Crystal, Symmetry, Case, Functional, Remark, Result
tetragonal Ru₂Al₃, I4/mmm, "Mn at the Al position (MnAl), lowest-energy inequivalent site, rich limits bounded by the elemental phases or spontaneous vacancy formation, competing compounds not considered", PBEsol on r2SCAN geometries, not checked against measurements, dissolution energy of Mn from bulk Mn (Ru-rich) 0.19 eV; dissolution energy of Mn from bulk Mn (Al-rich) 1.30 eV
interstitial Y in amorphous AlN, -, "total charge +1, EF halfway between the band edges, sample mean over cells with the metal at each cell's lowest-energy site", r2SCAN, not checked against measurements; a learned potential made the glass, heat of solution relative to bulk Y -0.41 eV; solution energy (atomic Y reference) -4.52 eV